Computed values

Boltzmann transport at a constant relaxation time (r2SCAN's bands fitted to HSE06's, with spin-orbit coupling) gives Ag2PdO3 (R32) (temperature: 900, bands: hse06, doping: 19) a S (p = 10¹⁹ cm⁻³, T = 900 K, constant τ) of 624 μV/K, a conductivity mass of holes (p = 10¹⁹ cm⁻³, T = 900 K) of 3.61 mₑ, a p-type complexity factor N_v*K* at 900 K and p = 10¹⁹ cm⁻³ of 1.4, a maximum p-type power factor at 900 K (τ = 10 fs) of 40.5 μW/(cm K²), a best-axis power factor S²σ at optimal hole doping at 900 K for a relaxation time of 10 fs of 58.0 μW/(cm K²) and a p-type power factor anisotropy at 900 K (best-axis peak over worst-axis value at the same doping) of 10.4.